DFT results

Q: What does r2SCAN+rVV10 give for a 4-atom Co cluster on monolayer MoSe2 (lowest form found, unreacted with the surface) (remark: this method missed its lab check; rests on an intact structure that is metastable against reacting with the surface; the reference is hcp Co, though this method puts fcc lower)?
A: The E_form per atom (vs. bulk metal) is 2.26 eV.

Task: estimate the r2SCAN result for O on F's site next to a vacancy of F in CaF2 in Fm-3m (charge 0) (remark: such values missed their lab check, which had only other elements).
Answer: initial-state Ca 2p core-level binding-energy shift relative to the perfect crystal, averaged over 2 atoms 2.0 Å from the defect center -0.70 eV, initial-state F 1s core-level binding-energy shift relative to the perfect crystal, averaged over 4 atoms 2.8 Å from the defect center 0.16 eV, initial-state F 1s core-level binding-energy shift relative to the perfect crystal, averaged over 4 atoms 3.2 Å from the defect center -0.14 eV, initial-state Ca 2p core-level binding-energy shift relative to the perfect crystal, averaged over 2 atoms 3.2 Å from the defect center -0.49 eV, initial-state Ca 2p core-level binding-energy shift relative to the perfect crystal, averaged over 2 atoms 3.4 Å from the defect center 0.04 eV and initial-state ΔBE(F 1s) vs. defect-free crystal (single atom at r = 3.7 Å from defect center) 0.31 eV

Q: What does transition-state theory on rev-vdW-DF2//r2SCAN+rVV10 give for the reaction MoCl5 → MoCl4* + Cl* at a full inhibitor layer of aniline (bound by aniline → C6H6N* + ½ H2; 3.4 per nm²) on bare WC(0001), ending in W (0.88 nm² cell, gas at 10 Pa) (remark: not checked against measurements; each molecule is taken to wait as the bound ion; from a constrained structure, not a true saddle; the top may be a constrained point on the way into the layer; with estimated vibrations)?
A: The log10 γ (γ = reaction probability per collision) at 400 °C is 0.0.

Q: What does r2SCAN+rVV10 give for a substrate-free Hf0.5Zr0.5O2 film 2 cation layers thick, cut parallel to the (010) plane of the non-polar Pbcn crystal (bare slab with cations ordered in alternating Hf and Zr planes, Miller indices for a 4.9 × 5.7 × 5.2 Å cell) (remark: not checked against measurements)?
A: The energy of the parent bulk crystal relative to the bulk monoclinic (P21/c) phase is 131.9 meV per cation.

Q: What does r2SCAN+rVV10 on rescaled PBEsol geometries give for the (1 1 -1)-oriented surface of tungsten disilicide (C11b structure, unreconstructed, vicinal to (110), second lowest-energy edge termination in PBEsol at midway chemical potentials, whose least coordinated atom is Si with 5 neighbours, stoichiometric) (remark: not checked against measurements)?
A: The vacuum work function is 4.60 eV.

Q: What does rev-vdW-DF2 give for the band of the Si-H stretch of SiH bonded to two Cl and O (one mode per cell) at the reacting site before the step O-SiHCl2* + H2O → O-SiHCl(OH)* + HCl (earlier: SiHCl3 binds at O-H and loses Cl as HCl) on amorphous SiO2 surface carrying 4.1 × 10¹⁴ OH/cm² (A_cell = 1.5 nm²) (remark: such values missed their lab check in r2SCAN+rVV10; one small patch, and a learned potential made the glass)?
A: The harmonic frequency ω is 2254 cm-1.

Q: What does r2SCAN+rVV10 with its own Born charges and ε∞ give for KNbO3 with the perovskite structure ((001) film coherently strained by 0% in plane, R3m, pseudocubic frame with a ≤ b, monodomain at 0 K and fixed strain) (remark: this method missed its lab check; the cell is polar, so this may be a frozen ferroelectric's response)?
A: The static dielectric tensor component ε_aa is 41.1, the ε_b(0) is 41.1 and the total (ionic + electronic) dielectric constant in the c direction is 40.2.

Task: estimate the ωB97M-V//ωB97X-D3(BJ) result for the GeF3⁻ + H dissociation channel of electron attachment to an isolated GeHF3 molecule (remark: not checked against measurements).
Answer: thermodynamic energy threshold E_thr at 0 K -0.24 eV

Q: What does HSE06 on r2SCAN geometries give for a Zn atom (bonded to 4 O at 1.93 to 2.09 Å) in amorphous InGaZnO4 cooled from the melt at 270 K/ps (non-defective cell, melt-quench realization 8) (remark: such values missed their lab check; a learned potential made the glass)?
A: The ⁶⁷Zn quadrupolar coupling constant C_Q is 26.6 MHz.

Q: What does CCSD(T)//ωB97X-D3(BJ) give for the gas-phase dissociative electron attachment e⁻ + BCl2(NMe2) → BCl2⁻ + NMe2 (remark: not checked against measurements)?
A: The thermodynamic energy threshold E_thr at 0 K is 3.97 eV.

Q: What does RPBE ΔSCF on r2SCAN+rVV10 geometries give for a surface Co atom (bonded to 7 Si, and to Br of the adsorbate; 0.5 Å below the adsorbate-free surface's top heavy atom) beside adsorbed atomic Br on Si-terminated bare CoSi2(111) surface (outermost trilayer Si-Co-Si) (adsorbate coverage of 0.91 per nm²) (remark: its lab check passed, but had no case like this; its calibration, in a metal, may not carry over)?
A: The cobalt 2p3/2 electron binding energy below the Fermi level after calibration against a single experimental peak is 778.28 eV.

Task: estimate the ωB97M-V//ωB97X-D3(BJ) result for gaseous RuO2Cl2 (name: dichlorodioxoruthenium).
Answer: energy change of the cation on relaxation from the neutral geometry -0.23 eV and change in anion energy upon geometry optimization from the neutral structure -0.41 eV

Task: estimate the transition-state theory on rev-vdW-DF2//r2SCAN+rVV10 result for SiH2I2 adsorbed on a full inhibitor layer of aniline (bound by aniline → C6H6N* + ½ H2; 4.5 per nm²), less one molecule per cell, on bare TiN(100) slab (slab cell with a surface area of 1.78 nm²) (remark: not checked against measurements; with estimated vibrations).
Answer: k_B T² d ln k_des/dT for molecular desorption at 400 °C 0.59 eV, log10 of the rate coefficient for molecular desorption in s⁻¹ at 250 °C 11.0, log10 of the rate coefficient for molecular desorption in s⁻¹ at 400 °C 12.3 and log10 of the rate coefficient for molecular desorption in s⁻¹ at 550 °C 13.1

Task: estimate the PBEsol + Boltzmann transport with a constant mean free path result for AlB2-type scandium diboride (relaxed using the r2SCAN functional) (remark: the same calculation in r2SCAN missed its lab check; a component's sign depends on the scattering that is assumed).
Answer: ordinary R_H (B ∥ a, B → 0, 295 K) 0.093 ×10⁻¹⁰ m³/C, ordinary weak-field Hall coefficient at 295 K with the field along the c axis (negative for electron-like carriers) 0.096 ×10⁻¹⁰ m³/C and low-field ordinary Hall constant at 295 K, averaged over field directions (positive if hole-like) 0.094 ×10⁻¹⁰ m³/C

Task: estimate the r2SCAN+rVV10 result for the reaction Ge2H6(g) + H* → GeH3* + GeH4(g) (exchange with a surface group; the molecule's Ge atom gives one of its own H atoms to the leaving group, and takes the surface's) at a surface Ge atom next to Si on H-terminated Si(001)-(2×1) (lateral cell area of 2.36 nm²).
Answer: ZPE(TS) − ZPE(adsorbed state) -0.10 eV, ZPE correction to the transition state energy, referenced to the separated reactants -0.07 eV, ΔZPE_ads before reaction 0.03 eV and ZPE(separated products) − ZPE(separated reactants) -0.01 eV

Task: estimate the LAK on r2SCAN geometries result for a Ga atom (bonded to 4 O; 2.93 Å from the defect) at interstitial H (charge -1; as a hydroxyl; nearest metals In at 2.6 Å, In at 2.8 Å, Ga at 2.9 Å, Ga at 3.0 Å and Ga at 3.4 Å) in non-crystalline In-Ga oxide of metal composition In:Ga = 1:2 (remark: such values missed their lab check; a learned potential made the glass; metals trap two of the electrons, and in HSE06 such forms are almost never as stable as charge +1).
Answer: ⁷¹Ga QCC (C_Q) 15.3 MHz

Q: What does dielectric-dependent r2SCAN hybrid on r2SCAN geometries give for interstitial O at the perfect screw dislocation in Si in Fd-3m (Burgers vector 1/2⟨110⟩, line along ⟨110⟩, core structure: glide set, reconstructed with a double period, one defect per 15.4 Å of line) (remark: the same calculation in r2SCAN missed its lab check; the clean core has a lower form, which was corrected for)?
A: The segregation energy to the dislocation for charge state 0, sign chosen so that positive means attraction is 1.38 eV.

Task: estimate the r2SCAN+rVV10 result for Pd_4 cluster on graphene (lowest-energy geometry found, no chemical reaction with the support) (remark: this method missed its lab check).
Answer: average adatom–adatom binding energy per atom of the cluster, isolated-adatom reference (positive = attractive) 0.80 eV, binding energy of one atom to the rest of the adsorbed cluster, relative to an isolated adatom (positive if bound) 1.72 eV, energy released per atom on forming the adsorbed cluster from free gas-phase atoms (positive if exothermic) 2.31 eV and splitting energy into 2-atom + 2-atom adsorbed clusters 1.98 eV

Q: What does r2SCAN+rVV10//rev-vdW-DF2 give for O3(a) → O2(a) + O(a) on the Ir(111) surface with a preadsorbed oxygen density of 9.7 atoms/nm² (lateral cell area: 1.03 nm²) (remark: the same calculation in rev-vdW-DF2 missed its lab check on clean surfaces' barriers; the layer rearranges into a higher form than its reference, and a lower one may exist; the search may have missed a lower arrangement of the layer; the barrier may be too low, as DFT didn't follow the whole path)?
A: The reverse barrier height, E_b,rev, from products at infinite separation on the surface is 1.34 eV and the saddle-point energy with respect to the gaseous reactant is -1.91 eV.

Task: estimate the HSE06-D3(BJ)//r2SCAN+rVV10 result for the reaction C2H3O2* + H2O → AcOH + OH* at a full inhibitor layer of acetic acid (bound by AcOH + OH* → C2H3O2* + H2O; 4.1 per nm²) on non-crystalline TiO2 with 4.1 surface OH groups per square nanometer (slab cell with a surface area of 1.46 nm²) (remark: r2SCAN+rVV10 missed its lab check on layers' densities and losses; includes a rearrangement of the surface; one patch of a glass that a learned potential made).
Answer: activation energy E_a referenced to the adsorbed state 0.02 eV

Q: What does rev-vdW-DF2 give for the reaction HF* + O* → OH* + F* on Al-terminated θ-CuAl2(001) (remark: not checked against measurements)?
A: The reaction energy at infinite separation of the adsorbed species is -0.93 eV.

Q: What does r2SCAN+rVV10//rev-vdW-DF2 give for MoF2(ads) → MoF(ads) + F(ads) on Mo(110) at a C precoverage of 10.7 nm⁻² (lateral cell area: 1.12 nm²) (remark: the same calculation in rev-vdW-DF2 missed its lab check on clean surfaces' barriers; the surface itself rearranges; the layer rearranges into a lower form than its reference; the layer has a lower arrangement that the search missed; the layer rearranges into a higher form than its reference, and a lower one may exist; may include a further rebuilding of the surface; the saddle is mainly another motion than the bond's breaking)?
A: The reverse barrier height, E_b,rev, from products at infinite separation on the surface is 0.12 eV.

Q: What does r2SCAN on r2SCAN+rVV10 geometries give for a Si atom (in Cl3Si; bonded to 3 Cl, and to O of the surface) of reacted SiCl4 (split into Cl3Si (on O) and Cl (on Hf)) on non-crystalline HfO2 carrying 6.7 OH per nm² of surface (adsorbate coverage of 0.84 per nm²) (remark: one small patch, and a learned potential made the glass; other products may be lower)?
A: The Si Bader charge (ground state) is 2.99 e, the Bader charge of Si with the core hole (hole charge included) is 2.64 e and the screening electrons gained by the adsorbate with the core hole (Bader count, which overstates charge transfer) is 0.29.

Q: What does ωB97M-V//ωB97X-D3(BJ) give for the gas-phase dissociation GaMe(NiPr2)⁻ → Ga(NiPr2) + CH3⁻ (remark: not checked against measurements)?
A: The reaction energy for dissociation at 0 K is 2.24 eV.